{"formula": "Cr2GeO5", "sg": "P-1", "xc": "r2SCAN+U", "mean atomic volume [Å³ per atom]": 10.6}
{"formula": "GeSe2", "sg": "P42/nmc", "lab value": "GeSe2 (amorphous): density = 4.22 g/cm³; GeSe2 (phase not stated): cohesive energy = 3.14 eV per atom (heats of formation)", "xc": "r2SCAN+rVV10", "ρ [g/cm3]": 4.99, "cohesive energy of the solid [eV atom⁻¹]": 3.43}
{"formula": "Mn12RuSn3", "sg": "Im-3m", "xc": "r2SCAN", "ΔEf [eV atom⁻¹]": -0.07}
{"formula": "Nd2Zr3N3", "sg": "P3m1", "xc": "r2SCAN", "ΔEf [eV atom⁻¹]": -1.35}